{"compound": "Au2InAlS4", "space_group": "P2/m", "system": "temperature: 300", "method": "Boltzmann equation in PET-MAD (on a structure that the potential relaxed and DFT didn't)", "mean LTC at room temperature (phonon Boltzmann equation, machine-learned force field) [W m⁻¹ K⁻¹]": 5.70, "κph at room temperature along the most thermally conductive direction, from the BTE using a machine learning potential (MLP) [W m⁻¹ K⁻¹]": 8.70, "lattice contribution to the thermal conductivity at room temperature, minimized over direction (Boltzmann equation, ML interatomic potential) [W m⁻¹ K⁻¹]": 3.50, "lattice thermal conductivity anisotropy ratio κ_max/κ_min at room temperature (BTE, machine-learned potential)": 2.47, "direction-averaged LTC in the isotopically pure limit at room temperature (MLP-based phonon BTE) [W m⁻¹ K⁻¹]": 5.70, "average phonon broadening relative to mode frequency at room temperature from the BTE with a machine-learning force field [%]": 2.1}
{"compound": "AuBiAs6P8", "space_group": "Pnma", "system": "temperature: 300", "method": "Boltzmann equation in PET-MAD, on a structure that the potential relaxed and DFT didn't", "mean LTC at room temperature (phonon Boltzmann equation, machine-learned force field) [W m⁻¹ K⁻¹]": 0.49, "direction-averaged LTC in the isotopically pure limit at room temperature (MLP-based phonon BTE) [W m⁻¹ K⁻¹]": 0.49, "average phonon broadening relative to mode frequency at room temperature from the BTE with a machine-learning force field [%]": 5.2, "proportion of heat-carrying phonon scattering due to 4-phonon interactions at room temperature (Peierls-Boltzmann equation, machine-learning force field) [%]": 10, "phonon MFP at 50% of cumulative κL at room temperature from the Boltzmann transport equation with an MLIP [nm]": 3.2}
{"compound": "OsPo2", "space_group": "Pa-3", "system": "temperature: 300", "method": "Boltzmann equation in PET-MAD, on a structure that the potential relaxed and DFT didn't", "mean LTC at room temperature (phonon Boltzmann equation, machine-learned force field) [W m⁻¹ K⁻¹]": 11.07, "κph at room temperature along the most thermally conductive direction, from the BTE using a machine learning potential (MLP) [W m⁻¹ K⁻¹]": 11.07, "lattice contribution to the thermal conductivity at room temperature, minimized over direction (Boltzmann equation, ML interatomic potential) [W m⁻¹ K⁻¹]": 11.07, "lattice thermal conductivity anisotropy ratio κ_max/κ_min at room temperature (BTE, machine-learned potential)": 1.00, "direction-averaged LTC in the isotopically pure limit at room temperature (MLP-based phonon BTE) [W m⁻¹ K⁻¹]": 11.12, "average phonon broadening relative to mode frequency at room temperature from the BTE with a machine-learning force field [%]": 0.4}
{"compound": "cristobalite-type BPO4", "system": "temperature: 300", "method": "Boltzmann equation in PET-MAD, on a structure that the potential relaxed and DFT didn't", "mean LTC at room temperature (phonon Boltzmann equation, machine-learned force field) [W m⁻¹ K⁻¹]": 46.12, "κph at room temperature along the most thermally conductive direction, from the BTE using a machine learning potential (MLP) [W m⁻¹ K⁻¹]": 48.36, "lattice contribution to the thermal conductivity at room temperature, minimized over direction (Boltzmann equation, ML interatomic potential) [W m⁻¹ K⁻¹]": 41.63, "lattice thermal conductivity anisotropy ratio κ_max/κ_min at room temperature (BTE, machine-learned potential)": 1.16, "direction-averaged LTC in the isotopically pure limit at room temperature (MLP-based phonon BTE) [W m⁻¹ K⁻¹]": 46.33, "average phonon broadening relative to mode frequency at room temperature from the BTE with a machine-learning force field [%]": 0.7}
{"compound": "Sr3BN2I3", "space_group": "P2_1/m", "system": "temperature: 300", "method": "Boltzmann equation in PET-MAD, on a structure that the potential relaxed and DFT didn't", "mean LTC at room temperature (phonon Boltzmann equation, machine-learned force field) [W m⁻¹ K⁻¹]": 1.24, "κph at room temperature along the most thermally conductive direction, from the BTE using a machine learning potential (MLP) [W m⁻¹ K⁻¹]": 2.53, "lattice contribution to the thermal conductivity at room temperature, minimized over direction (Boltzmann equation, ML interatomic potential) [W m⁻¹ K⁻¹]": 0.55, "lattice thermal conductivity anisotropy ratio κ_max/κ_min at room temperature (BTE, machine-learned potential)": 4.59, "direction-averaged LTC in the isotopically pure limit at room temperature (MLP-based phonon BTE) [W m⁻¹ K⁻¹]": 1.24, "average phonon broadening relative to mode frequency at room temperature from the BTE with a machine-learning force field [%]": 2.1}
{"compound": "Pb2Pt3O8", "space_group": "R-3m", "system": "temperature: 300", "method": "Boltzmann equation in PET-MAD, on a structure that the potential relaxed and DFT didn't", "mean LTC at room temperature (phonon Boltzmann equation, machine-learned force field) [W m⁻¹ K⁻¹]": 7.20, "κph at room temperature along the most thermally conductive direction, from the BTE using a machine learning potential (MLP) [W m⁻¹ K⁻¹]": 9.55, "lattice contribution to the thermal conductivity at room temperature, minimized over direction (Boltzmann equation, ML interatomic potential) [W m⁻¹ K⁻¹]": 2.50, "lattice thermal conductivity anisotropy ratio κ_max/κ_min at room temperature (BTE, machine-learned potential)": 3.82, "direction-averaged LTC in the isotopically pure limit at room temperature (MLP-based phonon BTE) [W m⁻¹ K⁻¹]": 7.23, "average phonon broadening relative to mode frequency at room temperature from the BTE with a machine-learning force field [%]": 1.2}
{"compound": "La3BN3F3", "space_group": "P63/m", "system": "temperature: 300", "method": "Boltzmann equation in PET-MAD, on a structure that the potential relaxed and DFT didn't", "mean LTC at room temperature (phonon Boltzmann equation, machine-learned force field) [W m⁻¹ K⁻¹]": 4.19, "κph at room temperature along the most thermally conductive direction, from the BTE using a machine learning potential (MLP) [W m⁻¹ K⁻¹]": 6.39, "lattice contribution to the thermal conductivity at room temperature, minimized over direction (Boltzmann equation, ML interatomic potential) [W m⁻¹ K⁻¹]": 3.09, "lattice thermal conductivity anisotropy ratio κ_max/κ_min at room temperature (BTE, machine-learned potential)": 2.07, "direction-averaged LTC in the isotopically pure limit at room temperature (MLP-based phonon BTE) [W m⁻¹ K⁻¹]": 4.22, "average phonon broadening relative to mode frequency at room temperature from the BTE with a machine-learning force field [%]": 1.6}
{"compound": "PdPt2S6", "space_group": "P-3m1", "system": "temperature: 300", "method": "Boltzmann equation in PET-MAD, on a structure that the potential relaxed and DFT didn't", "mean LTC at room temperature (phonon Boltzmann equation, machine-learned force field) [W m⁻¹ K⁻¹]": 94.30, "κph at room temperature along the most thermally conductive direction, from the BTE using a machine learning potential (MLP) [W m⁻¹ K⁻¹]": 140.75, "lattice contribution to the thermal conductivity at room temperature, minimized over direction (Boltzmann equation, ML interatomic potential) [W m⁻¹ K⁻¹]": 1.39, "lattice thermal conductivity anisotropy ratio κ_max/κ_min at room temperature (BTE, machine-learned potential)": 100.95, "direction-averaged LTC in the isotopically pure limit at room temperature (MLP-based phonon BTE) [W m⁻¹ K⁻¹]": 102.87, "average phonon broadening relative to mode frequency at room temperature from the BTE with a machine-learning force field [%]": 0.3}